Simulation summary

| Crystal | Symmetry | Theory | Result |
|---|---|---|---|
| orthorhombic KAg$_3$SnS$_4$ | I222 | r2SCAN | enthalpy of formation -0.52 eV atom⁻¹ |
| rhombohedral Li$_3$AgCl$_4$ | R3m | r2SCAN | total magnetic moment per atom 0.00 μB/atom |